* TiC/HfO2 (2.2 nm)/SiO2 (0.5 nm) with 1 C and 2 N in the oxygen plane: PBE V_T 0.0445 V, log₁₀ of the gate current density J_g -3.36 A/cm², areal carrier density in the channel 11.5 10¹²/cm², effective work function φ_eff 4.24 eV, work of separation (WoS) 7.87 J/m^2